formula, space group, functional, work function [eV]
(010) Sc₃SiSe₂ surface, Immm, DFT-r2SCAN, 3.0